Within r2SCAN+rVV10, Fm-3m CaF2(111) on Fm-3m CdF2(111) is found to have a work per unit area to separate the interface into two free surfaces of 1.20 J/m², a shortest nearest-neighbour distance across the interface of 2.34 Å and an interfacial dipole shift of -0.307 eV.
Within r2SCAN, CaW on an amorphous Al2O3 substrate (remark: a learned potential made the glass; this method failed a lab check: effective work function on HfO₂) is found to have an EWF of 3.33 eV.
Cmcm TaB(010) on Cmce KO(110) was studied in r2SCAN+rVV10 with HSE06 band edges (remark: this method failed a lab check: a barrier's change between two metals on one substrate), where its electron barrier height equals 1.99 eV and its hole barrier height equals 2.25 eV.
Pm-3m KMgF3(100) on Amm2 BaTiO3(100) was studied in r2SCAN+rVV10 with HSE06 band edges, where its valence band lineup (KMgF3 measured from BaTiO3) equals -3.90 eV and its conduction band lineup (KMgF3 measured from BaTiO3) equals 2.38 eV.